Calculations on Sc4MnAl3 in Pmmm with r2SCAN yield a G of 45.1 GPa, an elastic modulus of 113 GPa, a Poisson's coefficient ν of 0.25, a mass density of 3.39 g/cm^3, a bulk modulus under hydrostatic loading of 76.7 GPa and a universal anisotropy of 3.7. Calculations on Hf2CuZn in Fm-3m with r2SCAN yield a G of 45.5 GPa, an elastic modulus of 122 GPa, a Poisson's coefficient ν of 0.34, a mass density of 11.7 g/cm^3, a bulk modulus under hydrostatic loading of 130 GPa and a universal anisotropy of 1.2. With r2SCAN, we obtain for YMg2Ni in Cmcm a G of 28.1 GPa, an elastic modulus of 73.1 GPa, a Poisson's coefficient ν of 0.30, a mass density of 3.94 g/cm^3, a bulk modulus under hydrostatic loading of 60.7 GPa and a universal anisotropy of 1.4. With r2SCAN, we obtain for CeFe2Ge2 in I4/mmm a G of 54.5 GPa, an elastic modulus of 139 GPa, a Poisson's coefficient ν of 0.28, a mass density of 7.49 g/cm^3, a bulk modulus under hydrostatic loading of 104 GPa and a universal anisotropy of 0.25. Calculations on Er3Cu3Sb4 in I-43d with r2SCAN yield a G of 56.2 GPa, an elastic modulus of 138 GPa, a Poisson's coefficient ν of 0.23, a mass density of 9.17 g/cm^3, a bulk modulus under hydrostatic loading of 85.6 GPa and a universal anisotropy of 0.00. Calculations on Fe3(HPO4)4·4H2O in P2_1/c with r2SCAN+U yield a G of 34.4 GPa, an elastic modulus of 85.5 GPa, a Poisson's coefficient ν of 0.24, a mass density of 2.82 g/cm^3, a bulk modulus under hydrostatic loading of 54.3 GPa and a universal anisotropy of 0.19. Calculations on Rb2PtBrCl3 in Amm2 with r2SCAN+rVV10 yield a G of 9.0 GPa, an elastic modulus of 22.4 GPa, a Poisson's coefficient ν of 0.25, a mass density of 4.07 g/cm^3, a bulk modulus under hydrostatic loading of 15.1 GPa and a universal anisotropy of 0.26. With r2SCAN, we obtain for YAgSeS in P21 a G of 30.2 GPa, an elastic modulus of 78.5 GPa, a Poisson's coefficient ν of 0.30, a mass density of 5.50 g/cm^3, a bulk modulus under hydrostatic loading of 64.5 GPa and a universal anisotropy of 0.25. With r2SCAN, we obtain for CaCr4C4 in I4/m a G of 99.1 GPa, an elastic modulus of 253 GPa, a Poisson's coefficient ν of 0.28, a mass density of 5.06 g/cm^3, a bulk modulus under hydrostatic loading of 188 GPa and a universal anisotropy of 0.35. Calculations on Ni2Pt2GeSi in P4mm with r2SCAN yield a G of 63.7 GPa, an elastic modulus of 174 GPa, a Poisson's coefficient ν of 0.37, a mass density of 12.8 g/cm^3, a bulk modulus under hydrostatic loading of 214 GPa and a universal anisotropy of 0.33. With r2SCAN, we obtain for Y3Ru2Pt in P4/mmm a G of 51.6 GPa, an elastic modulus of 136 GPa, a Poisson's coefficient ν of 0.31, a mass density of 9.19 g/cm^3, a bulk modulus under hydrostatic loading of 121 GPa and a universal anisotropy of 0.24. With r2SCAN+rVV10, we obtain for ScGeTe3 in P2_1/m a G of 10.4 GPa, an elastic modulus of 28.0 GPa, a Poisson's coefficient ν of 0.35, a mass density of 5.60 g/cm^3, a bulk modulus under hydrostatic loading of 28.8 GPa and a universal anisotropy of 5.6. Calculations on MgRh2Ga2 in P4/mbm with r2SCAN yield a G of 57.7 GPa, an elastic modulus of 154 GPa, a Poisson's coefficient ν of 0.33, a mass density of 8.18 g/cm^3, a bulk modulus under hydrostatic loading of 155 GPa and a universal anisotropy of 0.44. Calculations on Pd2InGa5 in Immm with r2SCAN yield a G of 18.3 GPa, an elastic modulus of 51.6 GPa, a Poisson's coefficient ν of 0.41, a mass density of 8.05 g/cm^3, a bulk modulus under hydrostatic loading of 90.3 GPa and a universal anisotropy of 8.1. Calculations on BaAgGa in P2_13 with r2SCAN yield a G of 13.5 GPa, an elastic modulus of 36.5 GPa, a Poisson's coefficient ν of 0.36, a mass density of 6.02 g/cm^3, a bulk modulus under hydrostatic loading of 42.3 GPa and a universal anisotropy of 0.58. With r2SCAN, we obtain for Y2Pt4Al3Si in P-4m2 a G of 51.7 GPa, an elastic modulus of 139 GPa, a Poisson's coefficient ν of 0.34, a mass density of 9.92 g/cm^3, a bulk modulus under hydrostatic loading of 148 GPa and a universal anisotropy of 0.24.